Relaxed structures from a DFT study of F on N's site at the threading edge (a-type) dislocation in GaN (P63mc)

They can include metastable forms and reference structures, such as a clean host or a free molecule. Learned potentials proposed many of the starting structures, and made any amorphous part.

The host after the guest has left (340 Ga and 340 N atoms), relaxed in r2SCAN:
680
Lattice="27.1075 0 -0.0001 1.6682 27.6389 -0.0003 0 0 10.3674" pbc="T T T"
Ga 22.791 0.182 0.003
Ga 26.202 0.344 0.007
Ga 2.509 0.53 0.007
Ga 5.909 0.689 0.003
Ga 24.448 2.934 0.001
Ga 0.716 3.079 0.003
Ga 4.135 3.279 0.002
Ga 7.597 3.461 0
Ga 24.298 8.392 0.001
Ga 27.409 8.508 0.004
Ga 3.334 8.72 0.003
Ga 22.713 11.138 0.001
Ga 25.775 11.23 0.006
Ga 1.672 11.444 0.004
Ga 24.231 13.938 0.008
Ga 27.219 14.17 0.01
Ga 3.081 14.444 0.007
Ga 6.112 14.615 0.001
Ga 25.658 16.879 0.025
Ga 1.523 17.159 0.017
Ga 4.563 17.336 0.01
Ga 7.646 17.408 0.002
Ga 23.996 19.596 0
Ga 26.958 19.87 0.034
Ga 2.929 20.047 0.019
Ga 6.061 20.147 0.008
Ga 9.209 20.167 0
Ga 20.463 22.533 0.044
Ga 24.821 22.459 0.019
Ga 28.178 22.687 0.023
Ga 4.352 22.832 0.011
Ga 7.609 22.902 0.003
Ga 22.776 25.036 0.009
Ga 26.255 25.241 0.018
Ga 2.562 25.434 0.012
Ga 5.926 25.578 0.006
Ga 9.249 25.627 0
Ga 21.265 19.114 0.341
N 18.035 8.442 1.944
N 21.162 8.373 1.947
N 24.299 8.397 1.95
N 14.947 8.596 1.941
N 3.338 8.742 1.943
N 11.935 8.813 1.932
N 6.164 9.15 1.894
N 9.121 9.198 1.885
N 19.647 11.186 1.935
N 22.712 11.15 1.94
N 16.62 11.348 1.935
N 25.763 11.25 1.946
N 1.657 11.468 1.946
N 13.63 11.56 1.933
N 4.59 11.781 1.929
N 10.695 11.835 1.919
N 7.637 11.928 1.919
N 21.19 13.91 1.922
N 24.213 13.969 1.94
N 18.195 14.092 1.925
N 27.195 14.199 1.949
N 15.216 14.321 1.929
N 3.056 14.47 1.945
N 12.236 14.538 1.929
N 6.099 14.632 1.937
N 9.185 14.653 1.932
N 22.687 16.639 1.912
N 19.75 16.784 1.898
N 16.802 17.076 1.919
N 4.549 17.35 1.95
N 13.796 17.269 1.929
N 7.642 17.417 1.943
N 10.738 17.388 1.937
N 23.908 19.587 1.948
N 18.545 19.796 1.902
N 15.465 19.985 1.926
N 12.352 20.111 1.938
N 9.209 20.167 1.947
N 20.586 22.4 1.877
N 17.351 22.606 1.929
N 14.094 22.782 1.942
N 15.911 25.378 1.95
N 19.439 0.156 1.965
N 22.79 0.15 1.972
N 16.049 0.309 1.959
N 26.199 0.305 1.971
N 2.505 0.493 1.97
N 12.656 0.501 1.96
N 5.906 0.666 1.972
N 9.268 0.672 1.968
N 17.812 2.925 1.959
N 21.127 2.87 1.961
N 24.447 2.908 1.965
N 0.715 3.047 1.967
N 14.454 3.075 1.959
N 4.133 3.244 1.971
N 11.051 3.275 1.966
N 7.595 3.451 1.982
N 19.516 5.624 1.955
N 22.769 5.609 1.957
N 16.251 5.717 1.955
N 26.044 5.676 1.961
N 2.262 5.833 1.966
N 12.94 5.887 1.959
N 5.678 6.106 1.976
N 9.53 6.162 1.971
N 27.41 8.521 1.951
N 25.627 16.911 1.956
N 1.499 17.183 1.957
N 26.921 19.879 1.975
N 2.915 20.049 1.962
N 6.055 20.147 1.954
N 24.823 22.446 2.003
N 28.17 22.665 1.981
N 4.347 22.814 1.967
N 7.606 22.889 1.958
N 10.85 22.877 1.951
N 22.776 24.996 1.98
N 19.305 25.185 1.955
N 26.253 25.198 1.984
N 2.559 25.398 1.973
N 12.562 25.545 1.956
N 5.922 25.553 1.968
N 9.245 25.607 1.963
Ga 19.889 18.606 2.531
Ga 19.458 2.01 2.59
Ga 22.787 2.007 2.593
Ga 16.1 2.148 2.589
Ga 26.162 2.145 2.597
Ga 2.462 2.331 2.599
Ga 12.713 2.342 2.591
Ga 5.894 2.522 2.6
Ga 9.297 2.531 2.596
Ga 21.137 4.713 2.591
Ga 17.861 4.768 2.588
Ga 24.419 4.751 2.593
Ga 0.634 4.881 2.596
Ga 14.553 4.911 2.587
Ga 4.025 5.077 2.601
Ga 11.172 5.113 2.593
Ga 7.585 5.314 2.636
Ga 22.738 7.448 2.593
Ga 19.577 7.464 2.59
Ga 25.895 7.513 2.597
Ga 16.437 7.555 2.589
Ga 1.909 7.655 2.599
Ga 13.346 7.709 2.589
Ga 4.937 7.869 2.598
Ga 10.347 7.918 2.59
Ga 21.169 10.205 2.591
Ga 24.265 10.229 2.597
Ga 18.087 10.278 2.588
Ga 15.054 10.439 2.586
Ga 27.331 10.357 2.599
Ga 3.23 10.58 2.594
Ga 12.064 10.652 2.583
Ga 6.149 10.944 2.591
Ga 9.148 10.981 2.586
Ga 19.645 13.007 2.584
Ga 22.714 12.967 2.593
Ga 25.767 13.076 2.6
Ga 16.637 13.187 2.581
Ga 1.655 13.307 2.597
Ga 13.657 13.404 2.58
Ga 4.621 13.593 2.596
Ga 10.683 13.644 2.587
Ga 7.648 13.726 2.591
Ga 21.177 15.702 2.585
Ga 24.229 15.772 2.612
Ga 18.191 15.92 2.58
Ga 27.203 16.032 2.605
Ga 15.237 16.166 2.575
Ga 3.073 16.297 2.603
Ga 6.113 16.45 2.596
Ga 12.236 16.364 2.584
Ga 9.185 16.47 2.59
Ga 22.581 18.409 2.587
Ga 25.532 18.728 2.611
Ga 16.929 18.918 2.566
Ga 1.426 19.015 2.612
Ga 13.871 19.103 2.577
Ga 4.514 19.177 2.601
Ga 7.64 19.244 2.593
Ga 10.768 19.217 2.586
Ga 18.951 21.62 2.561
Ga 26.601 21.69 2.621
Ga 15.678 21.815 2.571
Ga 2.754 21.874 2.605
Ga 12.449 21.943 2.58
Ga 5.998 21.977 2.596
Ga 9.227 22 2.589
Ga 20.977 24.165 2.572
Ga 24.573 24.283 2.611
Ga 17.555 24.436 2.568
Ga 28.016 24.493 2.608
Ga 4.278 24.648 2.599
Ga 14.199 24.616 2.578
Ga 7.597 24.725 2.593
Ga 10.891 24.715 2.586
Ga 22.77 26.885 2.591
Ga 19.376 27.018 2.588
Ga 26.196 27.044 2.598
Ga 2.508 27.233 2.6
Ga 15.98 27.214 2.584
Ga 5.906 27.395 2.597
Ga 12.599 27.389 2.587
Ga 9.257 27.454 2.593
Ga 7.657 8.438 2.716
Ga 23.467 21.273 2.747
N 22.096 21.242 4.297
N 19.857 18.634 4.441
N 21.139 4.73 4.549
N 17.865 4.785 4.547
N 14.561 4.931 4.547
N 19.58 7.465 4.537
N 22.737 7.451 4.541
N 25.89 7.514 4.541
N 1.894 7.647 4.537
N 16.448 7.552 4.533
N 13.37 7.696 4.528
N 4.908 7.845 4.527
N 10.387 7.89 4.518
N 7.664 8.147 4.511
N 21.169 10.199 4.533
N 24.269 10.222 4.537
N 18.085 10.268 4.529
N 27.341 10.34 4.538
N 15.052 10.421 4.527
N 3.245 10.558 4.534
N 12.059 10.631 4.523
N 6.168 10.899 4.509
N 9.137 10.941 4.502
N 19.642 12.999 4.52
N 22.718 12.961 4.529
N 25.787 13.054 4.537
N 16.631 13.171 4.521
N 1.682 13.277 4.538
N 13.645 13.38 4.523
N 4.643 13.567 4.528
N 10.671 13.621 4.519
N 7.652 13.704 4.519
N 21.185 15.711 4.511
N 24.254 15.748 4.537
N 18.204 15.916 4.514
N 27.243 15.99 4.542
N 15.229 16.141 4.518
N 3.097 16.274 4.542
N 12.227 16.344 4.524
N 6.124 16.434 4.534
N 9.183 16.455 4.528
N 22.719 18.383 4.476
N 25.648 18.667 4.536
N 16.909 18.899 4.507
N 13.861 19.088 4.524
N 4.529 19.168 4.547
N 7.643 19.238 4.54
N 10.764 19.208 4.533
N 18.952 21.611 4.517
N 15.687 21.816 4.532
N 12.452 21.947 4.539
N 9.227 22.005 4.546
N 20.997 24.277 4.534
N 17.56 24.469 4.536
N 14.199 24.637 4.543
N 10.89 24.731 4.549
N 15.978 27.247 4.548
N 19.459 2.037 4.554
N 22.794 2.037 4.558
N 16.1 2.179 4.551
N 26.165 2.179 4.558
N 2.463 2.365 4.562
N 12.712 2.373 4.555
N 5.896 2.546 4.569
N 9.294 2.554 4.566
N 24.419 4.771 4.551
N 0.63 4.906 4.554
N 4.022 5.106 4.563
N 11.177 5.137 4.557
N 7.59 5.325 4.593
N 1.463 18.998 4.555
N 26.603 21.69 4.587
N 2.755 21.882 4.565
N 5.998 21.985 4.554
N 24.579 24.309 4.585
N 28.014 24.519 4.573
N 4.278 24.671 4.563
N 7.597 24.743 4.555
N 22.785 26.925 4.564
N 19.376 27.059 4.552
N 26.202 27.083 4.564
N 2.51 27.268 4.563
N 5.908 27.423 4.562
N 12.596 27.414 4.554
N 9.257 27.476 4.559
N 23.622 21.207 4.673
Ga 18.5 19.803 5.146
Ga 19.434 0.185 5.18
Ga 22.793 0.189 5.188
Ga 16.05 0.337 5.178
Ga 26.204 0.346 5.192
Ga 2.51 0.53 5.19
Ga 12.657 0.53 5.179
Ga 5.91 0.689 5.186
Ga 9.271 0.692 5.182
Ga 17.81 2.947 5.178
Ga 21.126 2.891 5.181
Ga 24.449 2.936 5.185
Ga 0.716 3.08 5.186
Ga 14.455 3.1 5.177
Ga 4.135 3.279 5.186
Ga 11.052 3.306 5.179
Ga 7.597 3.461 5.184
Ga 19.516 5.633 5.178
Ga 22.768 5.62 5.181
Ga 16.256 5.726 5.174
Ga 26.04 5.69 5.182
Ga 2.257 5.846 5.178
Ga 12.948 5.896 5.169
Ga 5.682 6.129 5.173
Ga 9.527 6.192 5.167
Ga 18.036 8.436 5.178
Ga 21.161 8.37 5.181
Ga 24.297 8.393 5.185
Ga 27.409 8.508 5.187
Ga 14.954 8.581 5.177
Ga 3.335 8.719 5.186
Ga 11.947 8.79 5.176
Ga 6.202 9.092 5.164
Ga 9.098 9.142 5.157
Ga 22.713 11.141 5.185
Ga 19.643 11.178 5.179
Ga 25.774 11.23 5.19
Ga 16.614 11.333 5.175
Ga 1.674 11.441 5.188
Ga 13.623 11.537 5.174
Ga 4.616 11.75 5.181
Ga 10.681 11.807 5.173
Ga 7.643 11.903 5.175
Ga 21.186 13.91 5.181
Ga 24.229 13.941 5.193
Ga 18.187 14.083 5.17
Ga 27.224 14.16 5.193
Ga 15.204 14.298 5.17
Ga 3.083 14.443 5.189
Ga 12.223 14.515 5.175
Ga 6.113 14.615 5.184
Ga 9.183 14.637 5.179
Ga 22.702 16.634 5.196
Ga 19.763 16.823 5.163
Ga 25.678 16.852 5.203
Ga 16.793 17.059 5.164
Ga 1.529 17.157 5.2
Ga 4.566 17.336 5.193
Ga 13.79 17.251 5.172
Ga 7.649 17.408 5.185
Ga 10.737 17.377 5.179
Ga 21.377 19.553 5.179
Ga 26.98 19.862 5.218
Ga 2.94 20.046 5.201
Ga 15.456 19.98 5.165
Ga 6.066 20.147 5.191
Ga 12.352 20.108 5.175
Ga 9.213 20.167 5.183
Ga 20.727 22.427 5.179
Ga 17.392 22.628 5.164
Ga 28.184 22.687 5.204
Ga 4.353 22.833 5.194
Ga 14.109 22.794 5.171
Ga 7.611 22.902 5.186
Ga 10.857 22.888 5.179
Ga 22.766 25.054 5.192
Ga 19.319 25.206 5.177
Ga 26.259 25.252 5.203
Ga 2.563 25.435 5.197
Ga 15.92 25.403 5.172
Ga 5.927 25.578 5.19
Ga 9.25 25.627 5.184
Ga 12.566 25.564 5.177
Ga 24.094 19.447 5.253
Ga 24.906 22.511 5.258
N 19.441 0.161 7.149
N 16.044 0.319 7.142
N 12.655 0.504 7.144
N 17.813 2.927 7.143
N 21.128 2.872 7.145
N 24.448 2.91 7.149
N 14.452 3.078 7.143
N 11.05 3.276 7.149
N 19.516 5.625 7.138
N 22.769 5.61 7.141
N 16.251 5.718 7.139
N 26.044 5.677 7.145
N 2.263 5.832 7.149
N 12.939 5.889 7.142
N 18.036 8.445 7.127
N 21.162 8.375 7.13
N 24.298 8.399 7.134
N 27.411 8.519 7.134
N 14.947 8.597 7.125
N 3.34 8.739 7.126
N 11.935 8.813 7.115
N 6.165 9.149 7.077
N 9.121 9.197 7.069
N 19.649 11.192 7.119
N 22.712 11.155 7.125
N 25.765 11.246 7.129
N 16.621 11.35 7.118
N 1.66 11.462 7.129
N 13.63 11.56 7.116
N 4.591 11.778 7.112
N 10.695 11.835 7.103
N 7.638 11.928 7.103
N 21.192 13.928 7.11
N 24.221 13.962 7.123
N 18.195 14.098 7.107
N 27.205 14.185 7.132
N 15.214 14.32 7.113
N 3.061 14.466 7.128
N 12.235 14.537 7.113
N 6.101 14.631 7.12
N 9.186 14.652 7.115
N 22.713 16.657 7.114
N 19.751 16.832 7.096
N 25.667 16.886 7.137
N 16.789 17.079 7.104
N 1.516 17.177 7.141
N 4.557 17.349 7.133
N 13.791 17.268 7.113
N 7.645 17.417 7.126
N 10.737 17.388 7.12
N 21.352 19.571 7.055
N 18.46 19.815 7.084
N 15.433 19.99 7.107
N 2.944 20.053 7.144
N 6.065 20.149 7.137
N 12.341 20.113 7.121
N 9.209 20.169 7.129
N 20.626 22.458 7.074
N 17.357 22.618 7.118
N 4.356 22.818 7.149
N 14.094 22.785 7.127
N 7.609 22.89 7.142
N 10.851 22.879 7.135
N 19.295 25.21 7.14
N 15.909 25.384 7.134
N 12.561 25.547 7.14
N 9.246 25.609 7.146
N 22.793 0.155 7.157
N 26.201 0.308 7.155
N 2.506 0.495 7.154
N 5.907 0.666 7.155
N 9.268 0.673 7.152
N 0.716 3.048 7.15
N 4.133 3.245 7.154
N 7.595 3.451 7.165
N 5.679 6.105 7.16
N 9.529 6.162 7.155
N 24.095 19.513 7.156
N 26.988 19.877 7.158
N 24.898 22.461 7.196
N 28.192 22.671 7.16
N 22.784 25.007 7.167
N 26.258 25.204 7.167
N 2.563 25.402 7.157
N 5.924 25.555 7.151
Ga 18.199 15.935 7.739
Ga 19.863 18.688 7.724
Ga 16.898 18.927 7.743
Ga 18.997 21.627 7.676
Ga 15.685 21.817 7.741
Ga 20.964 24.186 7.736
Ga 17.558 24.442 7.744
Ga 19.46 2.013 7.773
Ga 22.788 2.01 7.777
Ga 26.163 2.146 7.781
Ga 16.098 2.154 7.771
Ga 2.462 2.332 7.783
Ga 12.712 2.344 7.774
Ga 5.894 2.522 7.784
Ga 9.296 2.532 7.78
Ga 21.137 4.715 7.774
Ga 17.862 4.77 7.772
Ga 24.419 4.752 7.777
Ga 0.634 4.882 7.78
Ga 14.553 4.913 7.771
Ga 4.026 5.077 7.785
Ga 11.171 5.114 7.777
Ga 7.585 5.314 7.819
Ga 22.737 7.449 7.777
Ga 19.577 7.465 7.774
Ga 25.895 7.513 7.78
Ga 16.438 7.557 7.772
Ga 1.91 7.654 7.782
Ga 13.346 7.71 7.773
Ga 4.938 7.868 7.782
Ga 10.348 7.918 7.774
Ga 21.17 10.208 7.774
Ga 24.265 10.231 7.78
Ga 18.088 10.281 7.77
Ga 15.055 10.44 7.769
Ga 27.333 10.354 7.782
Ga 3.233 10.577 7.779
Ga 12.065 10.651 7.767
Ga 6.151 10.943 7.774
Ga 9.148 10.981 7.769
Ga 19.648 13.018 7.765
Ga 22.714 12.975 7.774
Ga 25.771 13.07 7.784
Ga 16.639 13.19 7.761
Ga 1.663 13.298 7.782
Ga 13.657 13.403 7.764
Ga 4.625 13.59 7.78
Ga 10.683 13.643 7.77
Ga 7.65 13.725 7.775
Ga 21.182 15.74 7.752
Ga 24.243 15.771 7.779
Ga 27.227 16.012 7.792
Ga 15.233 16.165 7.758
Ga 3.086 16.291 7.786
Ga 6.119 16.448 7.78
Ga 12.234 16.363 7.767
Ga 9.186 16.469 7.774
Ga 22.639 18.453 7.776
Ga 25.64 18.689 7.833
Ga 1.47 19.01 7.798
Ga 13.856 19.104 7.76
Ga 4.531 19.176 7.787
Ga 7.644 19.244 7.777
Ga 10.763 19.217 7.769
Ga 26.647 21.683 7.818
Ga 2.768 21.876 7.789
Ga 12.45 21.944 7.762
Ga 6.003 21.978 7.78
Ga 9.228 22 7.772
Ga 24.578 24.285 7.809
Ga 28.02 24.496 7.791
Ga 4.281 24.65 7.783
Ga 14.199 24.618 7.76
Ga 7.598 24.727 7.777
Ga 10.891 24.716 7.77
Ga 22.774 26.888 7.775
Ga 19.371 27.032 7.763
Ga 26.198 27.047 7.784
Ga 2.509 27.235 7.784
Ga 15.979 27.218 7.765
Ga 5.907 27.397 7.781
Ga 12.599 27.39 7.77
Ga 9.257 27.455 7.776
Ga 7.658 8.437 7.9
Ga 23.581 21.204 7.868
N 19.46 2.036 9.738
N 22.792 2.033 9.742
N 16.1 2.181 9.734
N 26.165 2.178 9.743
N 2.463 2.365 9.746
N 12.711 2.373 9.739
N 21.139 4.729 9.733
N 17.865 4.785 9.73
N 24.418 4.77 9.735
N 0.63 4.906 9.738
N 14.56 4.931 9.731
N 4.022 5.106 9.747
N 11.177 5.137 9.741
N 19.58 7.464 9.721
N 22.737 7.451 9.724
N 25.89 7.514 9.725
N 1.894 7.647 9.721
N 16.447 7.55 9.717
N 13.368 7.695 9.712
N 4.907 7.845 9.711
N 10.386 7.889 9.702
N 7.663 8.147 9.695
N 21.17 10.198 9.716
N 24.27 10.221 9.721
N 18.083 10.264 9.712
N 27.341 10.34 9.722
N 15.048 10.417 9.71
N 3.243 10.56 9.718
N 12.057 10.63 9.707
N 6.167 10.899 9.693
N 9.136 10.94 9.686
N 19.637 12.993 9.703
N 22.72 12.958 9.712
N 25.788 13.054 9.721
N 16.619 13.159 9.703
N 1.678 13.283 9.724
N 13.64 13.379 9.707
N 4.641 13.568 9.713
N 10.668 13.62 9.702
N 7.651 13.704 9.703
N 21.179 15.699 9.685
N 24.264 15.744 9.709
N 18.163 15.884 9.679
N 27.228 16.005 9.732
N 15.218 16.139 9.703
N 3.092 16.275 9.726
N 12.221 16.343 9.708
N 6.121 16.434 9.718
N 9.18 16.455 9.712
N 22.673 18.393 9.716
N 19.793 18.582 9.681
N 16.889 18.899 9.694
N 1.448 18.999 9.744
N 13.851 19.087 9.709
N 4.522 19.169 9.733
N 7.639 19.238 9.725
N 10.759 19.208 9.718
N 23.441 21.305 9.735
N 18.922 21.599 9.667
N 15.674 21.813 9.709
N 12.447 21.947 9.722
N 5.998 21.984 9.738
N 9.225 22.005 9.729
N 20.985 24.253 9.718
N 17.553 24.468 9.721
N 14.196 24.637 9.726
N 4.278 24.671 9.747
N 7.596 24.743 9.739
N 10.889 24.731 9.733
N 22.779 26.913 9.75
N 19.375 27.066 9.733
N 15.976 27.249 9.732
N 2.51 27.268 9.748
N 5.908 27.423 9.746
N 12.596 27.415 9.737
N 9.256 27.477 9.742
N 5.896 2.546 9.753
N 9.294 2.554 9.75
N 7.59 5.325 9.777
N 25.587 18.703 9.761
N 26.61 21.696 9.777
N 2.755 21.882 9.75
N 24.582 24.307 9.775
N 28.016 24.519 9.757
N 26.202 27.078 9.75
Ga 6.202 9.093 10.348
Ga 9.097 9.142 10.341
Ga 19.714 16.738 10.33
Ga 16.781 17.055 10.344
Ga 18.474 19.799 10.325
Ga 15.442 19.979 10.349
Ga 17.349 22.631 10.34
Ga 19.437 0.185 10.365
Ga 16.045 0.343 10.364
Ga 12.656 0.531 10.363
Ga 9.271 0.693 10.366
Ga 17.811 2.947 10.362
Ga 21.126 2.89 10.366
Ga 14.454 3.101 10.361
Ga 11.052 3.306 10.362
Ga 19.517 5.632 10.362
Ga 22.768 5.619 10.365
Ga 16.256 5.725 10.358
Ga 26.04 5.689 10.365
Ga 2.257 5.846 10.362
Ga 12.947 5.896 10.353
Ga 5.682 6.129 10.357
Ga 9.526 6.192 10.351
Ga 18.035 8.433 10.362
Ga 21.161 8.368 10.365
Ga 14.952 8.579 10.361
Ga 11.947 8.789 10.36
Ga 19.641 11.172 10.362
Ga 16.609 11.325 10.358
Ga 13.621 11.536 10.357
Ga 4.615 11.75 10.365
Ga 10.679 11.807 10.357
Ga 7.642 11.903 10.359
Ga 21.184 13.897 10.358
Ga 18.173 14.061 10.353
Ga 15.199 14.295 10.353
Ga 12.22 14.515 10.359
Ga 9.181 14.637 10.363
Ga 22.714 16.595 10.358
Ga 13.783 17.25 10.356
Ga 10.733 17.376 10.363
Ga 12.345 20.108 10.36
Ga 14.099 22.795 10.353
Ga 10.854 22.889 10.363
Ga 19.293 25.234 10.362
Ga 15.912 25.407 10.356
Ga 12.564 25.566 10.361
